Ru4CoNi3Al8 (space group I4/mmm) | r²SCAN | density of states within about 0.4 eV of the Fermi level: 0.227 states/eV per atom | energy of mixing from RuCoAl2 and RuNiAl2 in the P4/mmm structure: -9.268 meV/atom
Ru5Pt4 (space group I4/mmm), Fe substituting for Pt, 1 in 12 | r2SCAN+rVV10 | density of states within about 0.4 eV of the Fermi level: 0.901 states/eV per atom | spin polarisation near the Fermi level: 0.37 % | net spin moment of the cell: 1.552 μB | largest spin moment on one atom: 3.162 μB
Pd2Au8Al (space group P-1), neutral Pd vacancy, 33-atom cell | HSE | density of states within about 0.4 eV of the Fermi level: 0.283 states/eV per atom
Pt2Pd8Sn (space group P-1, triclinic), neutral vacant Pt site, 33-atom cell | SOGGA11 | density of states within about 0.4 eV of the Fermi level: 1.188 states/eV per atom
Mo2CrRuN4 (space group P-3m1), O substituting for N (next to 3 Mo and 3 Ru), 1 in 16 | HSE | density of states within about 0.4 eV of the Fermi level: 0.281 states/eV per atom | spin polarisation near the Fermi level: -3.21 % | net spin moment of the cell: 5.145 μB | largest spin moment on one atom: 2.460 μB
Cu6InGa (space group P-6m2) | r²SCAN | density of states within about 0.4 eV of the Fermi level: 0.300 states/eV per atom
Co4Al3Ge (space group Pmmm) | r²SCAN | density of states within about 0.4 eV of the Fermi level: 0.387 states/eV per atom | spin polarisation near the Fermi level: 44.53 % | largest spin moment on one atom: 0.660 μB
Ti8Co7Ir (space group I4/mmm, tetragonal) | r²SCAN | density of states within about 0.4 eV of the Fermi level: 0.653 states/eV per atom | spin polarisation near the Fermi level: 65.30 % | largest spin moment on one atom: 1.492 μB | energy of mixing from TiIr and TiCo in the P4/mmm structure: -18.33 meV/atom